Simulation summary

r²SCAN run on RaPdHg [P63/mmc] finished: magnetic moment = 0.00 Bohr magnetons per atom
r²SCAN run on Ta4C3 [R3m] finished: formation enthalpy = -0.66 eV atom⁻¹